Calculated properties

MgSr2S3 in P-3m1 | PET-OMat-S (machine-learned potential) | B0 54 GPa
Zr2S3OI4 in P1 | SevenNet-l3i5+D3(BJ) (machine-learned potential) | B0 18 GPa
ZrUS2Se2 in Pmn21 | MACE-MPA-0 (machine-learned potential) | B0 98 GPa
Al2MgBa in C2/m | DFT-PBEsol | B0 36 GPa
BiY3Te2 in C2/m | DFT-r2SCAN | B0 63 GPa
GaB4As5 in Imm2 | DFT-PBEsol | B0 121 GPa
Pd3Ni in I4/mmm | MEAM (force field) | B0 191 GPa
Cu4Ag3LiBa4As8 in I-42m | DFT-PBEsol | B0 73 GPa
ZnHgSSe in Cm | DFT-PBEsol | B0 61 GPa
GaZr2C MAX phase | DFT-PBEsol | B0 138 GPa
Au2Y3La in P4/mmm | MACE-MPA-0 (machine-learned potential) | B0 52 GPa
Sr3Co2O4Cl2 in I4/mmm | MACE-MPA-0 (machine-learned potential) | B0 55 GPa
Sn2SrO3 in Cmcm | MACE-MPA-0 (machine-learned potential) | B0 41 GPa
AuNbSe2 in P63/mmc | PET-OMAD-S (machine-learned potential) | B0 92 GPa
GaAlZr6P in P-6 | DFT-r2SCAN | B0 122 GPa
TlCsTe in P3m1 | DFT (LDA) | B0 20 GPa